| Formula | Space group | Case | Functional | Result |
|---|---|---|---|---|
| CsSn3SiB7N7F11 | No. 1 | - | HSEsol | calculated minimum vertical gap between the valence and conduction bands 5.23 eV; calculated band-gap energy (incl. SOC) 5.20 eV; mass density 3.29 g/cc; signed distance to the hull of all other phases (positive above) 30 meV/atom |
| (0001)-oriented Ti5CdB8 surface | No. 187 | - | r2SCAN | γ_surf 1.62 J/m^2 |
| (001)-oriented Mg2AsI6Br surface | No. 12 | - | r2SCAN | ionization potential (IP) 6.61 eV |
| Ag3Au3In | No. 146 | - | r2SCAN | E_form -0.11 eV atom⁻¹ |
| Li2AuTaTe4 | No. 12 | - | r2SCAN | mass density 7.49 g/cc; signed distance to the hull of all other phases (positive above) 207 meV/atom; cohesive energy E_c 3.39 eV atom⁻¹; Fermi-level density of states 0.33 per eV per atom |
| TiN | No. 194 | - | r2SCAN | logarithmic moment ω_log of the Eliashberg spectral function at the r2SCAN level 38.1 meV; defect-free London length λ_L with the r2SCAN functional 66 nm; ξ_clean (r²SCAN) 165 nm; r2SCAN superconducting gap anisotropy on the Fermi surface 71 %; r2SCAN-calculated λ × mean-squared phonon energy 974 meV² |
| Ca3V2O8 | No. 12 | - | r²SCAN+rVV10 | average volume per atom 12.7 Å³/atom |
| Cu2GeO3 | No. 2 | temperature: 300 | Boltzmann equation in r²SCAN | average phonon linewidth-to-frequency ratio at 300 K from the Boltzmann transport equation with r2SCAN 2.91 %; wave-like tunneling fraction of the lattice thermal conductivity at 300 K from the Boltzmann transport equation with r2SCAN 5.64 % |
| K6GeO4(SO4) | No. 4 | - | HSE06 | E_form -1.78 eV atom⁻¹ |
| Ti3O2N2 | No. 65 | - | r2SCAN | E_form -2.44 eV atom⁻¹ |
| CoAl(BO3)2 | No. 13 | - | r²SCAN+U | four-phonon contribution to the total scattering rate of heat-carrying phonons at 300 K (BTE, r2SCAN+U) 1.8 % |
| ordered Mg5.5Zn0.5NO10H7F4 | No. 1 | - | r²SCAN+rVV10 | elastic shear modulus 21 GPa; elastic modulus 56 GPa |
| AlCrV2O8 | P-1 | - | r²SCAN+U | frequency of the lowest-lying optic mode at the zone centre 112 cm^-1 |
| GeO | No. 19 | - | strained cells' levels (r²SCAN, without spin-orbit coupling) | conduction-band deformation potential 3.6 eV |
| LaRuB4 | No. 55 | - | r2SCAN | elastic shear modulus 158 GPa; elastic modulus 376 GPa |
| Ac2BeO4 | P21/c | - | r²SCAN, of the electrons alone, at long wavelengths | optical birefringence 0.043; refractive index 2.075 |